First-principles data

Si-terminated HfSi(210) (axes b < c < a) step HfBr* + H* → Hf* + HBr*
functional: optB88-vdW//rev-vdW-DF2
remark: this method puts whole depositions too far uphill
reaction energy with each species adsorbed separately: 2.45 eV

cubic Al (Fm3̄m), H atom adsorption on the (111) surface, unreconstructed, with the B step (close-packed, with a triangular microfacet), on the vicinal (332) surface with terraces 13.1 Å wide, one H per 8.5 Å of step, with H at the step, in an hcp hollow, bonded to 1 Al of the step's edge and 2 Al of the terrace
functional: DFT (PBEsol)
height relative to the unrelaxed step edge: 1.07 angstrom
in-plane offset Δx from the unrelaxed step edge in the step-down direction: -1.74 angstrom
d_min(H-Al): 1.93 angstrom

decomposition of surface-bound CH₃OH to surface-bound CH₃ and OH on silicon-terminated Mo₅Si₃(110)
functional: rev-vdW-DF2
remark: this method missed its lab check; a structure isn't fully relaxed
intrinsic activation energy of the surface step, from the adsorbed reactant: 0.93 eV
transition-state level on the energy profile, with the gas-phase reactant as zero: 0.30 eV

Hf monomer on Ta(100)
functional: transition-state theory on RPBE with r²SCAN+rVV10's prefactor
remark: the same calculation in r2SCAN+rVV10 missed its lab check on barriers
single-path hopping rate in the most favorable direction at 25 °C: 250 s⁻¹
single-path hopping rate in the most favorable direction at 100 °C: 23000 s⁻¹
single-path hopping rate in the most favorable direction at 250 °C: 4e+06 s⁻¹
single-path hopping rate in the most favorable direction at 400 °C: 7e+07 s⁻¹

H transfer from adsorbed HCOOH to the surface, leaving adsorbed COOH, on Ru(0001) already bearing 1.9 MeCp ligands per square nanometer, 1.59 nm² cell
functional: rev-vdW-DF2
remark: not checked against measurements
reaction energy with each species adsorbed separately: -0.98 eV

[Pd(C₂O₄)₂]²⁻(aq), square planar, singlet, ligand bound by 4 carboxyl O; ligand, in any protonation state: oxalate
functional: B3LYP-D4/C-PCM with no outer waters
highest harmonic vibrational frequency: 1711 cm^-1

aqueous conversion of [Mn(CH2N5)(OH)(H2O)4] (distorted octahedral, sextet, ligand bound by 1 ring N) to [Mn(CH2N5)(OH)(H2O)2] (tetrahedral, sextet, ligand bound by 1 ring N), balanced by liquid water; ligand, in any protonation state: 5-aminotetrazolate
functional: ωB97M-V/SMD//B3LYP-D4 with no outer waters
remark: not checked against measurements
standard free energy change ΔG° at 25 °C: 5.8 kJ/mol

glassy InGaZnO₄, Ga atom (bonded to 4 O; 3.89 Å from the defect) at an O vacancy (charge +2; the missing O was bonded to 1 In and 2 Zn; nearest metals Zn at 2.0 Å, In at 2.2 Å, Zn at 2.4 Å, Ga at 2.7 Å and Ga at 2.7 Å)
functional: HSE06 on r²SCAN geometries
remark: such values missed their lab check; a learned potential made the glass
⁷¹Ga NMR quadrupolar coupling parameter C_Q: 9.8 MHz

gas-phase dissociative electron attachment e⁻ + Zr(OMe)4(PH3) → Zr(OMe)4⁻ + PH3
functional: PBE0-D3(BJ)//ωB97X-D3(BJ)
remark: not checked against measurements
thermodynamic threshold energy at 0 K: 0.60 eV

amorphous In-Ga-Zn-O (In:Ga:Zn = 1:1:2), Zn atom (bonded to 4 O; 2.92 Å from the defect) at interstitial H (charge -1; as a hydroxyl; nearest metals Zn at 2.4 Å, Zn at 2.5 Å, Zn at 2.5 Å, Ga at 2.5 Å and Zn at 2.9 Å)
functional: LAK on r²SCAN geometries
remark: such values missed their lab check; a learned potential made the glass; it may ionize in a larger cell; metals trap two of the electrons, and in HSE06 such forms are almost never as stable as charge +1
zinc-67 quadrupolar coupling C_Q: -8.5 MHz

(1̄11) HfF₄ surface, reaction Hf(Me2amd)2* + F* + H(Me2amd)(g) → Hf(Me2amd)3* + HF(g) (Me2amd = N,N'-dimethylacetamidinate) at a top Hf atom (originally bonded to 6 F), 1.78 nm² cell
functional: HSE06-D3(BJ)//r²SCAN+rVV10
remark: not checked against measurements; a state may be metastable
ΔE_rxn for the ligand-uptake step: 1.25 eV

SrTiO₃ with an amorphous structure, reaction Sr-O + NH3 → Sr-NH2 + H-O of one molecule with one Sr-O bond, at one 2.5 Å bond picked as typical, with the attacked Sr bonded to 8 O, and the leaving O to 1 Ti and 4 Sr at angles of 87°, 95°, 104° and 105° to the bond
functional: PBE0-D3(BJ) on r²SCAN+rVV10 geometries
remark: a learned potential made the glass; the attacked bond doesn't fully break
calculated Γ-point band gap of the cell at the transition state: 5.43 eV
calculated HOMO–LUMO gap of the product cell at Γ: 5.24 eV

initially bare cubic TaN(100), then modified (N replaced by O: 10.4 per nm²), recoil ejection of O from the surface, kick along the outward normal to the O atom, which has 2 O-Ta bonds to the surface and is outermost, 0.77 nm² cell at 0 K
functional: DFT (r2SCAN)
mean O-Ta bond length between it and the substrate before the kick: 1.94 angstrom
Bader charge on the kicked O atom before the kick: -1.13 e
avg. Bader charge (bonded Ta neighbors, pre-kick): 2.67 e

surface reaction NH₃(ads) → NH₂(ads) + H(ads) on Cp-covered Ir(111) (1.9 Cp nm⁻²), 1.61 nm² cell
functional: optB88-vdW//rev-vdW-DF2
remark: the same calculation in rev-vdW-DF2 missed its lab check on clean surfaces' barriers; the layer has a lower arrangement that the search missed; any barrier to entering the layer is left out
transition-state level on the energy profile, with the gas-phase reactant as zero: 0.21 eV

MgO, substitutional silver impurity at the magnesium site, charge 0, spin 1/2, about D4h symmetry, nucleus: Mg with 6 O at 1.99 to 2.12 Å, 4.25 Å from the atom with the most spin, mean of 4 alike
functional: r²SCAN on HSE06 geometries
remark: the isotropic part lacks core polarization
isotropic hyperfine constant a(²⁵Mg): -0.79 MHz
axial component b of the ²⁵Mg hyperfine tensor (A∥ = A_iso + 2b): -0.20 MHz

palladium diffusion along the coincidence-site-lattice interface between rhodium (111) and titanium-terminated TiN(111), matched at 16:13 surface cells, rotated by 13.9°, TiN strained by -0.4% and -0.4%
functional: DFT (PBEsol)
remark: the same calculation in r2SCAN missed its lab check; an idealized interface; metastable, as the host can rebuild around the defect
diffusion activation energy along [1̄01], including any defect formation: 3.45 eV
diffusion activation energy along [12̄1], including any defect formation: 3.45 eV
activation energy difference relative to bulk diffusion, along the easiest direction: -0.49 eV
Qgb − Qv + E_seg (minimum over directions, E_seg < 0 for segregation): -0.68 eV

a free-standing (001) film of 6 cation layers cut from antipolar orthorhombic (Pbca) Hf0.5Zr0.5O2, indexed on a 10.0 × 5.2 × 5.1 Å cell, Hf and Zr in alternate planes, bare, doped with 2 La for Hf and 1 O vacancy per 53 Å² cell, dopants in the second cation layer
functional: r²SCAN+rVV10
remark: this method missed its lab check; the doped film is only metastable with the dopants in the middle
E_seg vs. slab center (negative favors segregation): -0.679 eV per La

bilayer of GaSe-type GaInSe2 (Se-In-Ga-Se from the bottom) on ZrSe2 in AbC BaaB stacking, sites lettered from the bottom, anions in capitals, strained to a common lattice
functional: HSE06-D3(BJ) on r²SCAN+rVV10 geometries
remark: not checked against measurements; sensitive to the layer spacing, which this method didn't relax
energy relative to AbC AccA stacking: 20.40 meV per unit cell

ZrHfO₄ (Pc), complex formed by a substitutional titanium impurity at the hafnium site and a substitutional yttrium impurity at the zirconium site, polar orthorhombic phase, Hf and Zr in alternate (001) planes, charge 0, spin 1/2, about C1 symmetry, nucleus: Zr with 7 O at 1.98 to 2.29 Å, 3.15 Å from the atom with the most spin
functional: DD-PBE0 on HSE06 geometries
remark: not checked against measurements; a lower, rearranged state exists
CQ(⁹¹Zr): -39.0 MHz

Si₂N₂O, primary Si recoil, sinoite structure, axes c < b < a, bonded to 3 N and 1 O, 200-atom cell at 0 K, kicked along [0.4 -1 0.14], 32° from pointing at a bonded neighbour, on a line that passes 0.5 Å from the Si atom 3.0 Å ahead, one trajectory after a recoil of 56.3 eV
functional: r²SCAN molecular dynamics
distance of the primary knock-on atom (PKA) from its initial position at 413.24 fs: 1.22 angstrom

substitutional Ga on an Hf site near the amorphous HfO₂/amorphous In₃GaZn₂O₈ interface, 0.1 Å into the amorphous In3GaZn2O8 from interface 1, at a site bonded to 6 O
functional: hybrid DFT (HSE06)
remark: one site in one model; the glass itself may hold the carrier; involves a charge at which the stack's own anions bond to each other; this method missed its lab check
E(+1/-1) − EV, with EV of amorphous In₃GaZn₂O₈: 1.30 eV
E_CBM(a-In₃GaZn₂O₈) − ε(+1/-1): 0.96 eV
E(+1/-1) − EV, with EV of amorphous HfO₂: 1.71 eV
E_CBM(a-HfO₂) − ε(+1/-1): 3.84 eV

wurtzite AlN with B on 4.17% of the cation sites and Lu on 4.17% of the cation sites, stress-free, one quasi-random Al44B2Lu2N48 cell, uniform polarization reversal through the layered hexagonal structure
functional: HSE06 on r²SCAN+rVV10 geometries
calculated bandgap (at the transition state): 4.11 eV

a Si vacancy near the interface of SiO2 on 4H-SiC(1-100), 1.1 Å into the 4H-SiC from interface 2, at a site bonded to 3 C + 1 O
functional: HISS
remark: one site in one model; includes a wider rearrangement of the stack; its rebonding leaves an atom further out short of a bond; not converged with the cell's size; a broken-symmetry spin state; the same calculation in HSE06 missed its lab check
effective electron correlation energy, U_eff, of the defect in charge state -2: 0.62 eV
effective electron correlation energy, U_eff, of the defect in charge state -3: 1.00 eV

gas-phase reaction Zr(OMe)4(NMe3) → Zr(OMe)4 + NMe3
functional: a collision-limit estimate on CCSD(T)//PBE0-D3(BJ)
remark: not checked against measurements
maximum possible log10 k∞ at 200 °C, k∞ in s⁻¹: 9.5
maximum possible log10 k∞ at 300 °C, k∞ in s⁻¹: 10.9
maximum possible log10 k∞ at 400 °C, k∞ in s⁻¹: 11.9

Ge-substituted ZnO (P63mc, Zn-site dopant fraction 2.08%, dopant density 8.8×10²⁰ cm⁻³), periodic array of neutral dopants, at the undoped r2SCAN lattice, site symmetry 3m, no spin-orbit coupling
functional: DFT (r2SCAN)
remark: not checked against measurements
Fermi level relative to the conduction band minimum of the undoped host at the same electron concentration with a jellium background: 1.481 eV

sapphire (Al₂O₃), substitutional arsenic impurity at the aluminum site, net spin 1 μB at charge -3 and 0 μB at charge -4, in a metastable form at charge -3
functional: DFT (r2SCAN)
remark: one charge is never the lowest (negative U); an unsure charge correction
mass-weighted structural difference ΔQ = (Σ mi ΔR_i²)^½ between charge states -3 and -4: 5.09 amu^½ Å
largest atom displacement on changing charge state, -3/-4: 0.54 angstrom

Si, substitutional silver impurity, charge +1, spin 1, about Cs symmetry, nucleus: Si with 4 Si at 2.35 to 2.36 Å, 3.75 Å from the atom with the most spin, mean of 2 alike
functional: hybrid DFT (HSE06)
remark: the ground state is unsure; the isotropic part lacks core polarization
²⁹Si a_iso: -9.50 MHz
²⁹Si anisotropic hyperfine parameter b (with A∥ = a + 2b): -2.47 MHz

monoclinic HfO₂(001) after amination, with bridge-bonded NH₂ at 3.8 nm⁻² and bridge-bonded OH at 3.8 nm⁻², surface Hf atom (bonded to 5 O and N, and to O of the adsorbate; 1.1 Å below the adsorbate-free surface's top heavy atom) beside intact adsorbed O3, coverage 0.95 per nm²
functional: PBEsol ΔSCF on r²SCAN+rVV10 geometries
remark: its lab check passed, but had no case like this; the surface is metastable, as it has a lower form; at best metastable, as a reacted form is lower; a bond of the surface opens; less sure for a transition metal in a compound
binding energy offset of the hafnium 4f7/2 photoemission peak from the substrate's own peak: -0.23 eV

monoclinic Al₃YN₄ (Cm), substitutional beryllium impurity at the aluminum site, an ordered alloy, on the 2a site with 4 N neighbours at a mean 1.92 Å, with the pure elements as reservoirs
functional: rev-vdW-DF2 with HSE06 band edges
remark: not checked against measurements
E_form (EF at midgap): 2.14 eV
favored charge state for the Fermi level at the gap center: -1 e

Al-As bond breaking by HF(aq) in AlAs modeled as an Al(OH)₂(H₂O)-AsH₂ cluster, 3 further explicit waters, etchant at 1 mol/L, an alternative to the lowest path found, direct path with no adduct
functional: ωB97M-V/SMD//B3LYP-D4
remark: this method missed its lab check; the metal has fewer neighbors than in many solids, so may react far more easily than its film; the metal may hold too few waters; ωB97M-V's barriers on metals are below measured ones
Gibbs energy of activation at 25 °C taken as the largest increase from the reactants or any preceding minimum: 45.8 kJ/mol

Ge(100)-2×1 covered by SH and H (one each per dimer), same-side SH arrangement along the dimer row, reaction S-H* + Si2Cl6 → S-Si(SiCl3)Cl2* + HCl (first ligand exchange; SiCl3 = trichlorosilyl), 1.28 nm² cell
functional: rev-vdW-DF2//r²SCAN+rVV10
remark: r2SCAN+rVV10 missed its lab check on barriers
activation energy from the adsorbed state: 0.83 eV
saddle-point energy relative to the separated reactants: 0.45 eV
reverse activation barrier measured from the adsorbed final state: 0.30 eV
overall barrier height, largest energy difference between any state and a later, higher one, counting desorption: 0.83 eV

amorphous In-Ga-Zn-O (In:Ga:Zn = 1:2:1), Ga atom (neighbours O at 1.83, 1.84 and 1.89 Å; H at 1.63 Å; nearest metal In at 2.94 Å; 1.63 Å from the defect) at an O vacancy holding one H (charge 0; as H on metal; the missing O was bonded to 2 In and 1 Ga; nearest metals Ga at 2.0 Å, In at 2.1 Å, In at 2.2 Å, In at 3.2 Å and Zn at 3.3 Å)
functional: DFT (r2SCAN)
remark: a learned potential made the glass; it may ionize in a larger cell; this form is never the stable one in HSE06
s-like net spin within the atom's PAW radius: 0.021 electrons
p-projected spin density integrated over the atomic PAW sphere: 0.030 electrons
d-orbital spin population in the atom's PAW sphere: 0.004 electrons